formula & space group & method & ΔHf [eV per atom] \\
\hline
PbCdI4 & C2/m & r2SCAN+rVV10 & -0.71 \\
LaPdCuGa2 & P4/nmm & DFT (r2SCAN) & -0.67 \\
Zr3Pd2 & P4/mbm & DFT (r2SCAN) & -0.51 \\
Rb2MnU3O12 & R-3m & r2SCAN+U & -2.80 \\
Ti2CuGa & P4/mmm & DFT (r2SCAN) & -0.31 \\
La6RuZn5 & Immm & DFT (r2SCAN) & -0.32 \\
NiPd2Cu & Fm-3m & DFT (r2SCAN) & -0.02 \\
Cs2CdBr2F2 & I4/mmm & r2SCAN+rVV10 & -2.23 \\
Sc2Hf3Zr & C2/c & DFT (r2SCAN) & 0.05 \\
La2In5Ga & Amm2 & DFT (r2SCAN) & -0.58 \\
CaPd2Au3 & P6/mmm & DFT (r2SCAN) & -0.50 \\
Mn2Pd9As & P4/mmm & DFT (r2SCAN) & -0.31 \\
Ba3Ag2Zn2Sb4 & P-3m1 & r2SCAN+rVV10 & -0.77 \\
Nb2As & Pmma & DFT (r2SCAN) & -0.64 \\
Cu2NpSb2O4Se2 & C2/m & DFT (r2SCAN) & -1.47 \\
Zr2PtGa & P21/m & DFT (r2SCAN) & -0.89 \\
Nb4Zn & Fmmm & DFT (r2SCAN) & -0.03 \\
Cs2NbAtBr5 & Fmm2 & r2SCAN+rVV10 & -1.47 \\
Tl3CdBr6 & P21/c & r2SCAN+rVV10 & -0.87 \\
Y3Cu2Ga7 & R-3m & DFT (r2SCAN) & -0.54 \\
Ta3AlC & Cmcm & DFT (r2SCAN) & -0.52 \\
hexagonal close-packed lithium & - & DFT (r2SCAN) & 0.00 \\
Zr6NiPb2 & P-62m & DFT (r2SCAN) & -0.34 \\
Rb2Li2PuSe4 & C2/m & r2SCAN+rVV10 & -1.55 \\